When wurtzite-structure GaN containing 16.7 at.% zinc and 16.7 at.% silicon relative to total cations (no applied stress, one SQS realization with cell contents Ga<sub>32</sub>Zn<sub>8</sub>Si<sub>8</sub>N<sub>48</sub>) is calculated with DFT-HSE06 (remark: not checked against measurements), the static dielectric constant perpendicular to c at fixed strain is 9.68 and the static dielectric constant along c at fixed strain is 10.64.
We ran DFT-PBEsol on Mg/Hf co-substituted wurtzite-type AlN with cation fractions x_Mg = 12.5% and x_Hf = 12.5% and the dopants fully segregated to every second cation plane normal to [0001] (Al<sub>36</sub>Mg<sub>6</sub>Hf<sub>6</sub>N<sub>48</sub> supercell, zero stress) and found that its static dielectric constant perpendicular to c at fixed strain is 9.32 and its static dielectric constant along c at fixed strain is 11.15.
When wurtzite-structure AlN containing 4.17 at.% zinc and 4.17 at.% silicon relative to total cations (no applied stress, one SQS realization with cell contents Al<sub>44</sub>Zn<sub>2</sub>Si<sub>2</sub>N<sub>48</sub>) is calculated with r²SCAN+rVV10, the static dielectric constant perpendicular to c at fixed strain is 7.91 and the static dielectric constant along c at fixed strain is 9.29.
When wurtzite-type AlN with yttrium substituted on 33.3% of the cation sites ((0001) growth plane, -3% biaxial strain, disorder represented by a single quasi-random Al<sub>32</sub>Y<sub>16</sub>N<sub>48</sub> supercell) is calculated with DFT (LDA) (remark: not checked against measurements), the static dielectric constant perpendicular to c at fixed strain is 10.93 and the static dielectric constant along c at fixed strain is 12.62.